Formula; Space group; Case; Method; Remark; Result
Au3Pd12Mn; P4/mmm; V_Au[0] (site 2 of 2), 32-atom cell; DFT-PBEsol; -; "density of states within about 0.4 eV of the Fermi level 1.190 states/eV per atom; spin polarisation near the Fermi level 3.55 %; largest spin moment on one atom 3.975 μB"
In3PdCa3Ge2; P31m; Si_Ge, 1 in 6; HSEsol; doubtful: the k-mesh, or the interpolation on it, may be too coarse; density of states within about 0.4 eV of the Fermi level 0.245 states/eV per atom